Compound; Symmetry; Method; Formation energy per atom [eV/atom]; lab value
K2SbAs2; C2/m; PBE; -0.32; -
cubic Zn₂NiZr; F4̄3m, cubic; r²SCAN; -0.34; -
cubic ThPo; Pm3̄m, cubic; r²SCAN; -0.91; -
CaBe2Ge2-type Ni₂PrAs₂; -; r²SCAN; -0.89; -
tetragonal Cd₂Pd₂Ca; I4/mmm, tetragonal; r²SCAN; -0.48; -
orthorhombic Rh₄As; Cmmm, orthorhombic; r²SCAN; -0.12; -
rhombohedral Re₂TlNaO₈; R3̄, rhombohedral; r²SCAN+rVV10; -1.78; -
orthorhombic BiHf; Cmcm, orthorhombic; r²SCAN; -0.25; -
tetragonal PdRhBaAs₂; I4̄m2, tetragonal; PBEsol; -0.76; -
monoclinic LiSb₃O₈; P2₁/c, monoclinic; r²SCAN; -1.66; -
CsSrBiO3; P3; r²SCAN; -1.98; -
orthorhombic MgVO₅PF₂; Aea2, orthorhombic; r²SCAN; -2.78; -
tetragonal RhMg₂Ge₂; P4/mbm, tetragonal; r²SCAN; -0.43; -
monoclinic BaB₂P₄; C2, monoclinic; r²SCAN+rVV10; -0.60; -
monoclinic Hg₅Ca₇O₆Br₁₂; P2₁/m, monoclinic; r²SCAN+rVV10; -1.83; -
rhombohedral OsRu₃Si₄; R3, rhombohedral; r²SCAN; -0.59; -
orthorhombic SnCoSc; Pnma, orthorhombic; r²SCAN; -0.38; -
trigonal AgYSe₂; P3m1, trigonal; HSE06; -1.43; -
trigonal Zr₂N₂Se; P3̄m1, trigonal; r²SCAN+rVV10; -1.93; -
orthorhombic BiBaCs; Pnma, orthorhombic; HSE06; -0.84; -
monoclinic silver metaphosphate; P2₁/c, monoclinic; r²SCAN+rVV10; -1.70; -
Li2Sr2As2Te; R-3m; PBE; -1.06; -
tetragonal Pd₂MgLi₃Ge₂; I4̄2d, tetragonal; r²SCAN; -0.54; -
monoclinic Sb₃S₄Cl; C2/m, monoclinic; r²SCAN+rVV10; -0.39; -
Y4O5S; P-3m1; rev-vdW-DF2; -3.56; -
beta-gold monoselenide; -; rev-vdW-DF2; -0.06; formation enthalpy = -9.008 kJ/mol
Y2Mo3Sn4; P21/c; r²SCAN; -0.22; -
monoclinic Tl₂RbBSe₃; P2₁, monoclinic; r²SCAN+rVV10; -0.62; -
orthorhombic PtLa; Cmcm, orthorhombic; r²SCAN; -1.27; formation enthalpy = -199 kJ/mol (298 K, high temperature calorimetry)
tetragonal TlZr; P4/mmm, tetragonal; r²SCAN; -0.16; -
rhombohedral TiK₄OS₃; R3m, rhombohedral; HSE06; -1.57; -
orthorhombic BiBa₂N; Cmcm, orthorhombic; r²SCAN+rVV10; -0.73; -